First-principles data

Crystal	Case	Method	Remark	Total electron-impact ionization cross section at 100 eV [Å²]	Total electron-impact ionization cross section at 200 eV [Å²]	Total electron-impact ionization cross section at 500 eV [Å²]	Total electron-impact ionization cross section at 1000 eV [Å²]
gaseous tBuCl	name: tert-butyl chloride	binary-encounter-Bethe (BEB) theory on G0W0 levels//ωB97X-D3(BJ)	not checked against measurements	14.5	11.4	6.57	3.95
gaseous SiFCl2I	name: dichlorofluoroiodosilane	binary-encounter-Bethe (BEB) theory on G0W0 levels//ωB97X-D3(BJ)	not checked against measurements	14.2	11.1	6.39	3.85
gaseous CrO2Br2	name: dibromodioxochromium	binary-encounter-Bethe (BEB) theory on G0W0 levels//ωB97X-D3(BJ)	not checked against measurements	13.7	11.1	6.69	4.10
gaseous LaCl2(OEt)	name: dichloro(ethoxo)lanthanum	binary-encounter-Bethe (BEB) theory on Hartree-Fock orbitals with an ωB97M-V threshold	not checked against measurements	17.5	13.9	8.09	4.89
gaseous GeF3(NH2)	name: aminotrifluorogermane	binary-encounter-Bethe (BEB) theory on G0W0 levels//ωB97X-D3(BJ)	not checked against measurements	8.43	7.48	4.81	3.03
gaseous NbCl4(OtBu)	name: (tert-butoxo)tetrachloroniobium	binary-encounter-Bethe (BEB) theory on G0W0 levels//ωB97X-D3(BJ)	not checked against measurements	30.0	23.6	13.7	8.28
gaseous ScCl3(py)	name: trichloro(pyridine)scandium	binary-encounter-Bethe (BEB) theory on Hartree-Fock orbitals with an ωB97M-V threshold	not checked against measurements	22.7	18.0	10.6	6.40
gaseous nPrCHO	name: butanal	binary-encounter-Bethe (BEB) theory on G0W0 levels//ωB97X-D3(BJ)	not checked against measurements	12.0	9.73	5.78	3.52